DFT results

At the PBEsol level, NbRuIrCo (space group Pmmm) shows a computed band gap Eg of 0.00 eV.
At the r2SCAN+D4 level, MgTe (space group R-3m) (-2% uniaxial strain along [11-20]) shows a computed band gap Eg of 2.56 eV. In experiments on unstrained MgTe (phase not stated), the band gap is 3.6 eV.
At the HSE06 level, RuCo2NiSi8 (space group P4/mmm) ((001) in-plane biaxial strain of +2%) shows a computed band gap Eg of 0.00 eV.
At the HSE06 level, LaTe2 (space group Pmmn) (cell parameters taken from LaSe2) shows a computed band gap Eg of 0.00 eV.
At the PBEsol level, In3BSbPAs2 (space group Cm) shows a computed band gap Eg of 0.00 eV.
At the HSE06 level, YNb2Ni2 (space group I4/mmm) shows a computed band gap Eg of 0.00 eV.
According to DD-r2SCANH, Na2CdSTe (space group P3m1) has a computed band gap Eg of 2.83 eV.
At the DD-r2SCANH level, CaZn3Te4 (space group P-4m2) shows a computed band gap Eg of 2.49 eV.